DFT results

AgInVF₆ (space group F4̄3m, cubic)
functional: LDA+U
net spin moment: 0.1 μ_B/atom

Mn₃Co₄Pt (space group P4̄m2, tetragonal)
functional: rev-vdW-DF2
net spin moment: 0.3 μ_B/atom

CrAl2 (space group Pnma), spins alternating (010) planes
functional: LAK
net spin moment: 0.0 μ_B/atom

HfFe₄Ag (space group F4̄3m, cubic)
functional: DFT (PBEsol)
net spin moment: 1.1 μ_B/atom

Mn₃Pt₄Ni (space group Cmmm, orthorhombic), +2.4% uniaxial strain parallel to [100]
functional: DFT (PBEsol)
net spin moment: 0.0 μ_B/atom

Co₂Pt (space group Cmcm, orthorhombic), -3.6% uniaxial strain parallel to [100]
functional: r2SCAN+rVV10
net spin moment: 1.4 μ_B/atom

MnPtCo₃Ni₃ (space group Amm2, orthorhombic)
functional: rMS-RPBEl
net spin moment: 1.4 μ_B/atom

Zr2MnIr2CoAl2 (space group P-4m2)
functional: DFT (PBEsol)
remark: doubtful
net spin moment: 0.0 μ_B/atom

FePd₅Sb (space group P4/mmm, tetragonal), -2.25% uniaxial strain parallel to [110]
functional: HSEsol
net spin moment: 0.0 μ_B/atom

RaMnSeO₆ (space group P312, trigonal), P = 6 GPa
functional: hybrid DFT (HSE06)
net spin moment: 0.3 μ_B/atom

Mg2Cu3Si-type Mn₂Co₃Ge, (112̄0) biaxial strain, ε∥ = -1.5%, ε⊥ = 0
functional: r2SCAN+rVV10
net spin moment: 2.1 μ_B/atom

Sc₃RhCo₂ (space group I4/mmm, tetragonal), I4/mmm-type order, 56% pairs of dissimilar atoms
functional: DFT (r2SCAN)
net spin moment: 0.1 μ_B/atom

Co₅Ni₃Pt₂ (space group Amm2, orthorhombic)
functional: HISS
net spin moment: 1.4 μ_B/atom

CoFe₃Ni₄ (space group P4/mmm, tetragonal), [100]–[001] shear strain: +4.5%
functional: DFT (PBEsol)
remark: doubtful
net spin moment: 1.5 μ_B/atom

V₃As₂ (space group P4/m, tetragonal)
functional: TM
net spin moment: 0.2 μ_B/atom

CeAuOS (space group Cmme, orthorhombic)
functional: OFR2
remark: doubtful: the run may have ended in a false, metastable or unconverged electronic or spin state
net spin moment: 0.2 μ_B/atom

Nb2CrFe3 (space group P63/mmc)
functional: DFT (r2SCAN)
remark: doubtful
net spin moment: 0.9 μ_B/atom

MnPd (space group P4/mmm, tetragonal)
functional: DFT (PBEsol)
remark: not the ground state
net spin moment: 2.2 μ_B/atom

Ti₂FeIr₂CuGa₂ (space group P4̄m2, tetragonal), P4̄m2-type order, 67% pairs of dissimilar atoms
functional: DFT (r2SCAN)
net spin moment: 0.2 μ_B/atom

ordered Ta₀.₅Nb₀.₅Co₂ (space group P6₃mc, hexagonal)
functional: DFT (PBEsol)
net spin moment: 0.1 μ_B/atom

Pb₄MnSe₂Te₃ (space group I4mm, tetragonal), (001) biaxial strain, ε∥ = +2.4%, ε⊥ = 0
functional: DFT (PBEsol)
remark: not the ground state
net spin moment: 0.5 μ_B/atom

Fe₂CoPdNi₄ (space group P4/mmm, tetragonal), fixed Fe₂PtPdNi₄ cell
functional: DFT-LDA
net spin moment: 1.3 μ_B/atom

TiFe₂AlO₆ (space group P4/mmm, tetragonal)
functional: DFT (r2SCAN)
net spin moment: 0.8 μ_B/atom

BaFeSeO6 (space group C2), spins up-down-up-down
functional: hybrid DFT (HSE06)
net spin moment: 0.0 μ_B/atom